Computed values

With DFT-PBEsol, we obtain for Si substituting for As in Ra2HgAs2 (P4/mbm) (1 in 12) a density of states within about 0.4 eV of the Fermi level of 0.422 states/eV per atom.
With DFT-HSE06, we obtain for a substitutional Ga impurity at the Hg site in Ag2HgSiS4 (Pmn21) (1 of 4 replaced) (remark: doubtful: it includes the strain energy of another functional's geometry) a substitution energy of 0.22 eV.